First-principles data

Task: estimate the HSE06 ΔSCF on r2SCAN+rVV10 geometries result for a surface Hf atom (bonded to 6 O, and to Cl of the adsorbate; 1.3 Å below the adsorbate-free surface's top heavy atom; one of 4 alike) beside reacted GeCl4 (split into Cl3Ge (on Hf and O) and Cl (on Hf)) on clean m-HfO2(-111) (coverage 0.76 per nm²) (remark: its lab check passed, but had no case like this; other products may be lower; less sure for a transition metal in a compound).
Answer: core-level Hf 4f7/2 binding-energy shift (relative to the substrate's own line) 0.12 eV